Task: estimate the PBEsol result for the band of the skeletal bend at CH bonded to two C and Ir (mixed with the antisymmetric Ir-C stretch of CH bonded to two C and Ir; the 2nd highest in wavenumber of 4 such; 2 modes per cell) at the reacting site after the step O-H* + Ir(MeCp)(chd) → O-Ir(chd)* + MeCpH (chd = 1,3-cyclohexadiene) on SiO2(101) (α-cristobalite, 4.9 single silanols/nm²) (computational cell 1.6 nm² in area) (remark: not checked against measurements; the product may have lower forms; less sure, as it couples to atoms that were held; rough, from few k-points).
Answer: infrared intensity (per cell, summed over both in-plane directions) 25 km/mol

Q: What does RPBE//rev-vdW-DF2 give for SiH4* decomposition to SiH3* and H* on the (110) face of molybdenum carrying 1.7 acetylacetonate groups per square nanometer (1.75 nm² cell, acac: acetylacetonate) (remark: an adsorbed state may be short-lived; the search may have missed a lower arrangement of the layer; no saddle, as the path falls straight to the products; the top lies below the separated reactants or products)?
A: The energy of the proposed path's top above the separately adsorbed products is 0.66 eV.

Q: What does transition-state theory on RPBE//r2SCAN+rVV10 give for the reaction WCl5 → WCl4* + Cl* (dissociative adsorption) on clean Al(111) (slab model with a 1.10 nm² lateral cell) (remark: r2SCAN+rVV10 missed its lab check on barriers)?
A: The log10 of the rate constant of crossing the barrier in s⁻¹ (from the adsorbed state, 100 °C) is 11.8 and the log10 of the rate constant of crossing the barrier in s⁻¹ (from the adsorbed state, 200 °C) is 12.1.

Q: What does B3LYP-D4/C-PCM give for GeH3-H Ge-H oxidation by H2O2 with NH3, aqueous (3 more explicit waters, c(etchant) = 1 mol/L, etchant preassembled, oxidation in one step) (remark: this method missed its lab check; B3LYP-D4 and ωB97M-V disagree, so the saddle may be misplaced; ωB97M-V's barriers for Ge and SiGe are far above those from measured etch rates)?
A: The Gibbs energy rise at 25 °C (between the two points that set ωB97M-V's barrier) is 124.7 kJ/mol.

Q: What does HSE06 ΔSCF on r2SCAN geometries give for a hydroxyl's O at interstitial H (charge -1; with two electrons trapped on metals) in low-density amorphous InGaZnO4 (5.24 g/cm³) (remark: a learned potential made the glass; some sites may ionize in a larger cell; some sites aren't minima in HSE06; most sites include a lasting rearrangement of the glass; most sites are probably less stable than at charge +1)?
A: The scatter (1σ) of the core-level O 1s binding-energy shift (over 34 sites) is 0.43 eV.

Task: estimate the r2SCAN on r2SCAN+rVV10 geometries result for a free-standing (011) film of 8 cation layers cut from monoclinic (P21/c) Hf0.5Zr0.5O2 (Hf and Zr in alternate planes, with 3 HCl taken up on each face per 38 Å² cell) (remark: not checked against measurements).
Answer: surface energy (mean of both faces, relative to the crystal and free HCl at 0 K) -0.26 J/m2, energy relative to the bulk monoclinic (P21/c) phase and free HCl at 0 K -74.9 meV per cation and energy change from the bare film (per HCl taken up, negative if favorable) -1.503 eV

Q: What does PBE0-D3(BJ)//ωB97X-D3(BJ) give for the gas-phase oxygen transfer Ir(CH2CHCH2)(CO)2 + N2O → IrO(CH2CHCH2)(CO)2 + N2 (remark: the same calculation in ωB97M-V missed its lab check on transition metals' reaction enthalpies)?
A: The reaction enthalpy at 298 K is -21.7 kJ/mol.

Q: What does ωB97M-V/C-PCM//B3LYP-D4 give for the Si(OH)F2-OSi(OH)3 + 2 HF reaction (aqueous, Si-O cleavage, SiO2 cluster model) (associative route in 1 M pre-associated etchant with 3 extra explicit solvent waters) (remark: this method missed its lab check)?
A: The Gibbs energy barrier at 25 °C (largest rise from the reactants or any minimum reached first) is 41.4 kJ/mol and the log10 of the Eyring rate per bond in s⁻¹ (25 °C, 1 mol/L of preassociated etchant) is 5.5.

Q: What does binary-encounter-Bethe (BEB) theory on G0W0 levels//ωB97X-D3(BJ) give for gaseous MoO(NH2) (name: amidooxomolybdenum) (remark: not checked against measurements)?
A: The total electron-impact ionization cross section at 50 eV is 9.52 Å², the total electron-impact ionization cross section at 70 eV is 10.1 Å², the total electron-impact ionization cross section at 100 eV is 9.89 Å², the total electron-impact ionization cross section at 200 eV is 8.04 Å², the total electron-impact ionization cross section at 500 eV is 4.83 Å² and the total electron-impact ionization cross section at 1000 eV is 2.96 Å².

Task: estimate the HSE06 on r2SCAN geometries result for zinc-doped c-BN (F-43m) (Zn on 3.12% of B sites, 2.7×10²¹ Zn atoms per cm³) (neutral dopants in a periodic supercell, undoped r2SCAN lattice parameters, without SOC) (remark: not checked against measurements).
Answer: calculated band gap of the undoped host 5.785 eV

Task: estimate the PBEsol result for wurtzite-structure AlN containing 8.33 at.% magnesium and 8.33 at.% zirconium relative to total cations (ε = -1% (biaxial), (0001) film, Al40Mg4Zr4N48 SQS supercell, collective wurtzite-to-wurtzite inversion via the layered-hexagonal geometry) (remark: the same calculation in r2SCAN+rVV10 missed its lab check; real films switch at far lower fields).
Answer: intrinsic coercive field from the path's steepest slope (forward) 30.5 MV/cm and intrinsic coercive field from the path's steepest slope (backward) 29.9 MV/cm

Task: estimate the r2SCAN ΔSCF result for a Zn atom (neighbours O at 1.94, 1.95 and 1.99 Å; H at 1.70 Å; nearest metal In at 3.04 Å; 1.7 Å from the defect) at an O vacancy holding one H (charge -1; as H on metal; the missing O was bonded to 2 In and 2 Zn; nearest metals Zn at 1.8 Å, Zn at 1.9 Å, In at 2.1 Å, In at 2.6 Å and Zn at 3.7 Å) in amorphous 3:1:1 indium-gallium-zinc oxide (remark: not checked against measurements; a learned potential made the glass; it may ionize in a larger cell; metals trap two of the electrons, and in HSE06 such forms are almost never as stable as charge +1; without the cell's charged background, about 0.2 eV higher per unit of positive charge).
Answer: core-level Zn 2p binding-energy shift (relative to its element's mean in the defect-free film) 0.20 eV

Q: What does HSE06 give for S on O's site in monoclinic ZrO2 in P21/c (charge +3, spin 1/2, on the O site with 3 Zr at a mean 2.09 Å, about C1 symmetry, nucleus: O with 3 Zr at 2.11 to 2.27 Å and 1 S at 2.20 Å, 2.2 Å from the atom with the most spin) (remark: this charge is never the stable one)?
A: The principal ¹⁷O hyperfine value (smallest in size) is -7.47 MHz, the principal ¹⁷O hyperfine value (middle in size) is -8.34 MHz, the principal ¹⁷O hyperfine value (largest in size) is -71.4 MHz and the core-polarization part of the isotropic ¹⁷O hyperfine coupling is 17.5 MHz.

Q: What does r²SCAN give for substitutional Ga on the Ir site (Ga_{Ir}) in tetragonal IrO2 in P4_2/mnm, tetragonal (chemical potentials bounded by the elemental phases or spontaneous vacancy formation, competing compounds not considered) (remark: not checked against measurements)?
A: The solution energy (Ir-rich, Ga from bulk Ga) is -2.66 eV and the solution energy (O-rich, Ga from bulk Ga) is -5.52 eV.

Task: estimate the HSE06 on r2SCAN geometries result for a Zn atom (bonded to 5 O; 3.00 Å from the defect) at interstitial H (charge -1; as H on metal; nearest metals In at 1.8 Å, In at 1.9 Å, Zn at 2.9 Å, Zn at 3.0 Å and Zn at 3.2 Å) in non-crystalline In-Zn oxide of metal composition In:Zn = 1:1 (remark: such values missed their lab check; a learned potential made the glass; usually not the lowest form at this charge).
Answer: quadrupole coupling C_Q of ⁶⁷Zn 25.5 MHz

Task: estimate the HSE06 on r2SCAN geometries result for a Zn atom (bonded to 4 O; 3.10 Å from the defect) at interstitial H (charge -1; as H on metal; nearest metals Zn at 1.6 Å, Zn at 1.7 Å, Zn at 2.9 Å, Zn at 3.1 Å and Zn at 3.2 Å) in amorphous 1:3:6 indium-gallium-zinc oxide (remark: such values missed their lab check; a learned potential made the glass; usually not the lowest form at this charge; includes a lasting rearrangement of the glass).
Answer: quadrupole coupling C_Q of ⁶⁷Zn 15.8 MHz